Simulation summary

According to DFT (r2SCAN), La2Rh2In [Cmce] has a density of states within about 0.4 eV of the Fermi level of 0.716 states/eV per atom.
At the rMS-RPBEl level, a neutral In-on-Au antisite (5-fold site) in Ca2Au3InAl4 [P-4m2] (30-atom cell) shows a density of states within about 0.4 eV of the Fermi level of 0.394 states/eV per atom.
According to r2SCAN+SOC, a neutral Rh vacancy defect (VRh) (next to 8 Rh and 4 Sn) in SnRh6W [P4/mmm, no. 123] (32-atom cell) has a density of states within about 0.4 eV of the Fermi level of 0.649 states/eV per atom.
At the TM level, Al8Ga24AsN27P4 [P3m1, no. 156] shows a density of states within about 0.4 eV of the Fermi level of 0.043 states/eV per atom.